Task: estimate the r2SCAN+SOC result for the (1 0 0) facet of VTaC2 (C2/m) (6.5 Å film).
Answer: electronic density of states near the Fermi level (within about 0.2 eV) 0.469 states/eV per atom

Task: estimate the r2SCAN+SOC result for Mg2La3Pt2AuIn (Amm2).
Answer: electronic density of states near the Fermi level (within about 0.2 eV) 0.690 states/eV per atom

Task: estimate the WC result for the (111) surface of Ti3Ga (Pm-3m) (13.7 Å film).
Answer: electronic density of states near the Fermi level (within about 0.2 eV) 1.314 states/eV per atom

Task: estimate the PBEsol result for the (11-20) surface of BaNiGa2 (R-3m) (8.3 Å film) (remark: doubtful).
Answer: electronic density of states near the Fermi level (within about 0.2 eV) 0.952 states/eV per atom

Task: estimate the HSE06 result for a film, in (010) orientation, of TiPd (about 11 Å thick (on the ordered crystal's own axes), with Pt for the outermost Pd).
Answer: electronic density of states near the Fermi level (within about 0.2 eV) 0.756 states/eV per atom

Task: estimate the HSE12s result for the (10-11) surface of AlB2-type TiB2 (P6/mmm) (10.1 Å film).
Answer: electronic density of states near the Fermi level (within about 0.2 eV) 0.231 states/eV per atom

Q: What does HISS give for a (001) film of TaV5W6 (about 13 Å thick ({110} on the underlying cubic axes), with Ti for the outermost V)?
A: The electronic density of states near the Fermi level (within about 0.2 eV) is 0.756 states/eV per atom.

Task: estimate the PBEsol result for the (0 1 0) facet of NbCo (Pnma) (4.0 Å film).
Answer: electronic density of states near the Fermi level (within about 0.2 eV) 1.011 states/eV per atom